Crystal, Symmetry, Method, Heat of formation [eV/atom]
hexagonal Pd5Te, P6322, DFT (PBEsol), -0.21